Calculated properties

ordered Mg0.5Hg0.5O (No. 166) | an optimally tuned hybrid with spin-orbit coupling | calculated energy band gap: 3.6 eV